First-principles data

SnCdPSb (#1) by optB86b-vdW → calculated HOMO-LUMO gap 0.108 eV